Calculated properties

ZrO2 in the tetragonal P42/nmc phase with 6.25% cerium substitution on the cation sublattice (fully relaxed, single Zr30Ce2O64 SQS) was studied in r²SCAN+rVV10 (remark: not checked against measurements), where its Hill bulk modulus equals 191 GPa and its Hill shear modulus equals 77 GPa.
The reaction Si-N + H2O → Si-OH + H-N of one molecule with one Si-N bond in hydrogenated a-SiCN containing 39 atom % H (Si36N22C28H54 supercell) (at one 1.79 Å bond picked for a low product, with the attacked Si bonded to 4 N, and the leaving N to 3 Si at angles of 112° and 127° to the bond, with the molecule beside it, before it reacts) was studied in r²SCAN+rVV10 (remark: the glass is a bond-switching model), where its Bader charge of the attacked Si equals 3.11 e, its Bader charge of the leaving N equals -2.31 e, its Bader charge of the molecule's O equals -1.32 e and its Bader charge of the transferred H equals 0.63 e.
Within DFT (LDA), tetragonal (P42/nmc) ZrO2 with La on 12.5% of the cation sites and Nb on 12.5% of the cation sites (stress-free, one quasi-random Zr24La4Nb4O64 cell) (remark: the same calculation in r2SCAN+rVV10 missed its lab check) is found to have a mean static permittivity (at fixed strain) of 35.4, a lowest principal static permittivity (at fixed strain) of 26.5, a middle principal static permittivity (at fixed strain) of 39.3 and a highest principal static permittivity (at fixed strain) of 40.4.
Within r²SCAN-D4//ωB97X-D3(BJ), the gas-phase ion-pair formation e⁻ + Ti(NMe2)(OH)3 → Ti(OH)3⁺ + NMe2⁻ + e⁻ (remark: not checked against measurements) is found to have a thermochemical threshold energy at 0 K of 9.81 eV.
Within r²SCAN+rVV10 on r²SCAN geometries, an extra Rh atom in amorphous Al2O3 (charge 0, mean over cells' lowest sites) (remark: not checked against measurements; a learned potential made the glass) is found to have a solution energy (against bulk Rh) of 3.13 eV and a solution energy (against a free Rh atom) of -2.66 eV.
A Cu atom occupying a Si lattice site in 4H-SiC (h configuration on the Si sublattice, M(q = -1) = 2 μ_B, M(q = -2) = 1 μ_B) was studied in DFT-r2SCAN (remark: this method missed its lab check), where its transition level above valence band (-1/-2) equals 1.64 eV and its transition level below conduction band (-1/-2) equals 0.97 eV.
Within PBEsol on r²SCAN geometries, an extra Mo atom in amorphous silicon oxycarbide with 9% C and no H (mean over cells' lowest sites) (remark: not checked against measurements; the glass is a bond-switching model) is found to have a transition level above valence band (+3/+2) of 0.17 eV, a transition level above valence band (+2/+1) of 1.08 eV and a transition level above valence band (+1/0) of 2.21 eV.
Within DFT-HSE06, a C vacancy near the interface of SiO2 on 4H-SiC(11-20) (site coordinated to 4 Si in the 4H-SiC layer, at a distance of 3.8 Å from interface 2) (remark: one site in one model; includes a wider rearrangement of the stack; the carrier is trapped on other atoms nearby; this method missed its lab check; includes rebonding) is found to have a mass-weighted displacement ΔQ between the charge states (0/-2) of 8.3 amu^½ Å.
A vacancy of B next to interstitial H in h-BN [P63/mmc] (at the measured lattice, charge 0, spin 1, about C2v symmetry, nucleus: N with 2 B at 1.40 Å, with the most spin, mean of 2 alike) was studied in DFT-HSE06, where its isotropic ¹⁴N hyperfine coupling a equals 30.5 MHz, its axial ¹⁴N hyperfine coupling b (A∥ = a + 2b) equals 20.1 MHz, its quadrupole coupling eQVzz/h of ¹⁴N equals 4.69 MHz, its field-gradient asymmetry η equals 0.29, its net spin on the atom (in its Voronoi cell) equals 0.782 electrons and its net s spin on the atom (in its PAW sphere) equals 0.032 electrons.
the reaction OH* → H* + O* on Si-terminated ZrSi2(021) (axes c < a < b) was studied in rev-vdW-DF2, where its O-H distance in the transition state (breaking bond) equals 1.27 Å, its magnitude of the transition state's imaginary frequency (rigid slab) equals 1427 cm-1, its net Bader charge on the adsorbate in the transition state equals -1.14 e and its zero-point correction to the forward barrier equals -0.17 eV.
Within DFT-r2SCAN, an O atom (bonded to 3 Ga; 3.92 Å from the defect) at interstitial H (charge -1; as H on metal; nearest metals Ga at 1.6 Å, Ga at 1.7 Å, Ga at 2.5 Å, Ga at 2.6 Å and Ga at 3.2 Å) in Ga2O3 in the amorphous state (remark: not checked against measurements; a learned potential made the glass; usually not the lowest form at this charge; without the cell's charged background, about 0.2 eV higher per unit of positive charge; with the core hole its sign may differ) is found to have an initial-state O 1s binding-energy shift (relative to its element's mean in the defect-free film) of -0.23 eV and an initial-state O 1s binding-energy shift (relative to the same atom without the defect) of -0.19 eV.
An In atom (bonded to 5 O; 2.49 Å from the defect) at an O vacancy holding two H (charge +2; as one H on metal and a hydroxyl; the missing O was bonded to 3 In; nearest metals In at 2.0 Å, In at 2.3 Å, In at 2.6 Å, In at 2.9 Å and In at 3.3 Å) in amorphous In-Ga-Zn oxide (In:Ga:Zn = 5:1:6) was studied in LAK on r²SCAN geometries (remark: such values missed their lab check, which had only other elements; a learned potential made the glass), where its quadrupole coupling C_Q of ¹¹⁵In equals 207 MHz.
Within transition-state theory on CCSD(T)//PBE0-D3(BJ), the gas-phase reaction TaCl4(NEtMe) → TaCl4(NHMe) + C2H4 (remark: not checked against measurements) is found to have a log10 of the high-pressure rate constant in s⁻¹ (200 °C) of -15.2, a log10 of the high-pressure rate constant in s⁻¹ (300 °C) of -10.1 and a log10 of the high-pressure rate constant in s⁻¹ (400 °C) of -6.5.
Within harmonic transition-state theory on RPBE//rev-vdW-DF2, CHCH2OH(ads) → CCH2OH(ads) + H(ads) on the Ru(0001) surface is found to have a log10 of the forward rate constant in s⁻¹ (200 °C) of 13.0, a log10 of the forward rate constant in s⁻¹ (300 °C) of 13.1, a log10 of the forward rate constant in s⁻¹ (400 °C) of 13.1 and a log10 of the backward rate constant in s⁻¹ (300 °C, per site at unit coverages) of 8.2.
a rutile TiO2/ZrO2 (100) superlattice (P2 structure, 5/1 cation layers per period, no external stress, axes as in undistorted rutile) was studied in DFT (LDA) (remark: not checked against measurements; the rutile cell can't hold a distortion that may lower it; its symmetry isn't settled), where its lattice constant a equals 4.598 Å, its lattice constant b equals 4.586 Å, its lattice constant c equals 2.978 Å, its volume per formula unit equals 31.39 Å³ and its largest deviation of a cell angle from 90° equals 0.1 degrees.
the reaction CO* → C* + O* on Ir(111) was studied in r²SCAN+rVV10//rev-vdW-DF2 (remark: the same calculation in rev-vdW-DF2 missed its lab check), where its activation barrier from the adsorbed reactant equals 3.24 eV and its energy of the transition state relative to the gas-phase reactant equals 0.82 eV.
the reaction [Ge(OH)4] + C3H6O3 ⇌ [Ge(C3H4O3)(OH)2(H2O)] + H2O in aqueous solution (ligand, in any protonation state: L-lactate) was studied in ωB97M-V/C-PCM//B3LYP-D4 with no outer waters (remark: not checked against measurements, and ωB97M-V/SMD's mean absolute error on binding constants is 8.1 log units), where its log10 of the equilibrium constant at 25 °C equals -0.9.
gaseous TaEt⁺ (quartet, rearranged, cation of: ethyltantalum) was studied in r²SCAN-D4//ωB97X-D3(BJ) (remark: the doublet is spin-contaminated, so the true gap may differ much), where its electronic energy of the doublet relative to the quartet equals 0.31 eV.
Within a collision-limit estimate on r²SCAN-D4//PBE0-D3(BJ) with Lindemann falloff, the gas-phase reaction CF3CHO → CF3 + HCO (remark: not checked against measurements) is found to have a log10 of an upper bound on the rate constant in s⁻¹ (300 °C, in 100 Pa of N2) of -11.5.
Within DFT-r2SCAN, an O atom (bonded to 2 In and 1 Zn; 3.87 Å from the defect) at an O vacancy (charge +2; the missing O was bonded to 2 In and 1 Zn; nearest metals Zn at 2.8 Å, In at 2.9 Å, Zn at 3.2 Å, In at 3.3 Å and Ga at 3.6 Å) in low-density a-InGaZnO4 (ρ = 5.53 g/cm³) (remark: such values missed their lab check; a learned potential made the glass) is found to have a quadrupole coupling C_Q of ¹⁷O of -3.61 MHz and a field-gradient asymmetry η of 0.52.
The band of the torsion of OH bonded to Si (one mode per cell) at the reacting site before the step O-H* + O-SiMe2(NMe2)* → (O)2SiMe2* + HNMe2 (earlier: SiMe2(NMe2)2 binds at O-H and loses NMe2 as HNMe2) on OH-terminated amorphous SiO2 (4.1 OH nm⁻²) (1.5 nm² surface cell) was studied in r²SCAN+rVV10 (remark: not checked against measurements; one small patch, and a learned potential made the glass), where its infrared intensity (per cell, field normal to the surface) equals 2.4 km/mol.
gaseous HCO (name: formyl radical) was studied in ωB97M-V without VV10//ωB97X-D3(BJ), where its dipole moment equals 1.65 D.
The reaction SiH2(NEt2)2 → SiH2(NEt2)* + NEt2* (SiH2(NEt2)2 = bis(diethylamino)silane) on bare W(110) slab (surface cell area 1.13 nm²) was studied in optB88-vdW//r²SCAN+rVV10 (remark: not checked against measurements), where its reaction energy (from the separated reactants to the adsorbed products) equals -3.16 eV.
Within HSE06-D3//r²SCAN+rVV10, SiH2(NMe2)2 adsorbed on Si(100)-(2×1), with one Cl on each dimer atom (molecular adsorption, coverage 0.85 nm⁻²) (remark: not checked against measurements) is found to have an adsorption energy (negative if bound) of -0.44 eV.
A B atom occupying a Si lattice site next to the H interstitial in β-Si3N4 (net spin moment: 1 μB for charge -1, 0 μB for charge -2, metastable defect configuration for charge -2) was studied in DD-r²SCAN (remark: one charge is never the lowest (negative U); it has rearranged away from the named sites; the pair isn't bound at some charges; such values missed their lab check), where its relaxation energy (charge -1, from the geometry of charge -2) equals 2.30 eV and its relaxation energy (charge -2, from the geometry of charge -1) equals 1.72 eV.
Within TASK, amorphous La2O3 on amorphous HfO2 (at interface 2) (remark: one small model of the interface; the same calculation in HSE06 missed its lab check) is found to have a valence band offset (VBM of amorphous La2O3 less that of amorphous HfO2) of 0.74 eV and a conduction band offset (CBM of amorphous HfO2 less that of amorphous La2O3) of -0.28 eV.
Within optB86b-vdW, a parallel bilayer of SnS2 on ZrS2 midway between AbC AbC and AbC BcA stacking (bottom-up stacking notation, uppercase anions, strained into a commensurate 1×1 cell) (remark: not checked against measurements; sensitive to the choice of valence shells) is found to have an energy relative to AbC AbC stacking of 23.39 meV per unit cell and an interlayer spacing between the facing atomic planes of 3.075 Å.
Within DFT-r2SCAN, cleavage along the (101) plane of tetragonal MgF2 [P42/mnm] (rutile form, two fluorine-terminated surfaces, layer spacing at the cut 1.00 Å before cleavage) (remark: on a k-mesh that may miss the band edges) is found to have a calculated band gap (rigidly separated, far apart) of 6.48 eV.
Within binary-encounter-Bethe (BEB) theory on Hartree-Fock orbitals with an ωB97M-V threshold, gaseous PF4 (name: phosphorus tetrafluoride) (remark: not checked against measurements) is found to have an electron-impact ionization rate coefficient (Maxwellian electrons, kT = 2 eV) of 3e-17 m³/s, an electron-impact ionization rate coefficient (Maxwellian electrons, kT = 3 eV) of 2.8e-16 m³/s, an electron-impact ionization rate coefficient (Maxwellian electrons, kT = 5 eV) of 2.6e-15 m³/s and an electron-impact ionization rate coefficient (Maxwellian electrons, kT = 10 eV) of 2.1e-14 m³/s.
a two-atom system of uncharged Cr and W in free space (spin treatment: unrestricted, state: lowest found) was studied in scalar-relativistic r²SCAN (remark: spin-contaminated, so the true ground state's may differ), where its net number of unpaired spins (0.7 Å apart) equals 0.00, its net number of unpaired spins (1.8 Å apart) equals 0.00 and its net number of unpaired spins (2 Å apart) equals 0.00.
Within DFT-r2SCAN, oxygen vacancy in 5:1:3 amorphous In-Ga-Zn oxide (In:Ga:Zn cation ratio) (site-averaged, E_F at the CBM, relative to ½O2) (remark: a learned potential made the glass; not checked against measurements; some of its traps are shallow in r2SCAN, and may ionise in a larger cell) is found to have a formation energy (charge 0) of 3.62 eV.
Within DFT-HSE06, H_i in a-In-Zn-O (In:Zn = 1:1) (remark: a learned potential made the glass; not checked against measurements; the RPA puts such levels lower in energy; some of its traps are shallow in r2SCAN, and may ionise in a larger cell) is found to have a standard deviation over sites of the transition level (+1/-1) of 0.26 eV, a standard deviation over sites of the transition level (+1/-1, after any downhill hop at each charge) of 0.25 eV and a standard deviation over sites of the transition level (+1/-1, counting only the hydride at -1) of 0.21 eV.